Simulation summary

formula	space group	case	method	remark	result
Y2Cu3RhB4C2	C222	-	MACE-MPA-0 (machine-learned potential)	-	K0 158 GPa
Cd2InSbO6	R3	-	PBEsol+D3(BJ)	-	conduction-band effective mass 0.14 m₀
Pt5S8Se2	P-3m1	under 2 GPa pressure	SevenNet-0+D3(BJ) (machine-learned potential)	-	mean atomic volume 17.6 Å³ per atom
MgLaAgGa2	I-4m2	-	PET-MAD-S 1.6 (machine-learned potential)	without LO-TO splitting	top zone-centre optical mode 237 1/cm